Computed values

GGA-PBEsol gives MgIn2GaSn2 [Ibam] (remark: doubtful) a density of states within about 0.4 eV of the Fermi level of 0.393 states/eV per atom.

r²SCAN gives CaMgCu4O6 [Pmm2] a density of states within about 0.4 eV of the Fermi level of 0.318 states/eV per atom.

DFT-LDA gives Al6N4PAs [P3m1] (on the lattice of Ga6N4PAs) a density of states within about 0.4 eV of the Fermi level of 0.100 states/eV per atom.

DFT-LDA predicts that WV2SnS8 [P2/m] has a density of states within about 0.4 eV of the Fermi level of 0.673 states/eV per atom, a spin polarisation near the Fermi level of 25.69 % and a largest spin moment on one atom of 1.006 μB.

r2SCAN+SOC gives CoPtIr2Ge2Si6 [Pm] a density of states within about 0.4 eV of the Fermi level of 0.269 states/eV per atom.

GGA-PBEsol predicts that Ta7Co6 [R-3m] (+3% uniaxial strain along [0001]) has a density of states within about 0.4 eV of the Fermi level of 1.139 states/eV per atom, an energy relative to the unstrained cell of 12.77 meV/atom and a uniaxial stress, positive in tension of 9.699 GPa.

GGA-PBEsol predicts that YNbSe4 [C2/c] (+2.25% biaxial strain in the (100) plane) has a density of states within about 0.4 eV of the Fermi level of 0.148 states/eV per atom, an energy relative to the unstrained cell of 8.066 meV/atom and a mean in-plane stress, positive in tension of 2.464 GPa.

SG4 gives Ag2Al [Pnma] a density of states within about 0.4 eV of the Fermi level of 0.253 states/eV per atom.

rSCAN gives Au3InSb2 [Cmcm] a density of states within about 0.4 eV of the Fermi level of 0.357 states/eV per atom.

GGA-PBEsol gives Ba2SrFe3O9 [P-3m1] a density of states within about 0.4 eV of the Fermi level of 0.245 states/eV per atom, a spin polarisation near the Fermi level of -28.11 % and a largest spin moment on one atom of 2.762 μB.

GGA-PBEsol gives La4Ni3PtO10 [P-1] (-3% biaxial strain in the (001) plane, other dimensions held) a density of states within about 0.4 eV of the Fermi level of 0.185 states/eV per atom, a spin polarisation near the Fermi level of -23.48 % and a largest spin moment on one atom of 1.232 μB.

HSE12s gives Mo2CrRuN4 [P-3m1] (P-3m1 order with 18% unlike pairs) a density of states within about 0.4 eV of the Fermi level of 0.366 states/eV per atom.